Calculated properties

free-standing (100) slab of nonpolar orthorhombic (Pbcn) ZrO<sub>2</sub> with 6 cation layers, indexed with a = 5.0 Å, b = 5.6 Å, c = 5.2 Å, clean slab biaxially strained by +3%; one-shot HSE06 on r2SCAN+rVV10 orbitals and geometries (remark: not checked against measurements; the Pbcn crystal isn't quite a minimum; the k-mesh can miss a band edge); ionization energy averaged over both surfaces: 8.43 eV; electron affinity χ (two-surface average): 2.65 eV; theoretical VBM–CBM gap (counting any surface states): 5.8 eV
a free-standing (111) film of 5 cation layers cut from polar orthorhombic (Pca21) Hf0.5Zr0.5O2, polar axis c, Hf and Zr in alternate planes, with 1 × (Cl⁻ added on the positive face and H⁺ added on the negative face) per 45 Å² cell; r2SCAN+rVV10 (remark: not checked against measurements; sensitive to the arrangement of H; the k-mesh can miss a band edge); IE (positive polar face): 7.30 eV; ionization energy of the negative polar surface: 5.87 eV; electron affinity χ of the positively poled surface: 3.33 eV; EA (negative polar face): 1.89 eV; theoretical VBM–CBM gap (counting any surface states): 4.0 eV
isolated slab with 3 metal-atom layers built from bulk ferroelectric Pca21 HfO<sub>2</sub> in the (111) orientation, c-axis polarization, per 45 Å² cell: 1 extra F⁻ on the positive side, 1 F in place of O on the negative side; r2SCAN+rVV10 (remark: not checked against measurements; the k-mesh can miss a band edge); IE (positive polar face): 7.55 eV; ionization energy of the negative polar surface: 7.01 eV; electron affinity χ of the positively poled surface: 2.93 eV; EA (negative polar face): 2.38 eV; theoretical VBM–CBM gap (counting any surface states): 4.6 eV